| compound | space group | system | theory | calculated bandgap energy [eV] | experiment |
|---|---|---|---|---|---|
| tetragonal NiSi3P4 | I-42m, tetragonal | - | GW (G0W0 from PBEsol) | 0.5 | - |
| monoclinic TiHfO4 | C2, monoclinic | (001) in-plane biaxial strain of +2%, no out-of-plane cell relaxation | LDA | 2.6 | TiHfO4 (orthorhombic, Pbcn): optical gap = 3.42 eV (film, annealed, indirect allowed transition, XPS Hf:Ti 0.38:0.62, optical absorption) |